First-principles data

In4BNP4 [Cm] / PET-OMAD-S (machine-learned potential) / bulk modulus B 81 GPa
IrPtGe [F-43m] / vdW-DF-cx / electronic DOS in a window of about ±0.2 eV centered on the Fermi energy 0.321 states/eV per atom / mean magnitude of the group velocity on the Fermi surface 9.584 10⁵ m/s
Eu2PdCuP2 [P-6m2], cell parameters taken from Ca2PdCuP2 / MACE-MPA-0 (machine-learned potential) (remark: without LO-TO splitting) / top zone-centre optical mode 318 cm⁻¹
TaWTi2C4 [P3m1] / HSE06 (remark: doubtful: it includes the strain energy of another functional's geometry) / formation energy from the elements -0.24 eV/atom
TlSiS3 [P-31m], (0001)-plane biaxial strain: +1.5%, cell clamped out of plane / r²SCAN+D4 / strain energy per atom 4.019 meV/atom / average of the two in-plane principal stresses (tension taken as positive) 1.912 GPa
AuNO2F6 [P2/m], at 2 GPa / r²SCAN+D3(BJ) (remark: without LO-TO splitting) / top zone-centre optical mode 2449 cm⁻¹
NaAgGa2S4 [I-42m] / PBEsol / c33 96.55 GPa / c44 15.92 GPa / ν (Hill average) 0.363
Fe2PtPd [P4/mmm] / EAM (force field) / lowest optical-branch frequency at the BZ center (negative for an imaginary mode) 113.8 cm⁻¹